Computed values

PBEsol predicts that In3AlP3Bi [Pm, no. 6] has a volume of 26.8 Å^3/atom.